Calculated properties

Q: What does LDA give for Mo1 Nb1 S2 Se2 (P-6m2)?
A: The density of states within about 0.4 eV of the Fermi energy is 0.472 states/eV per atom.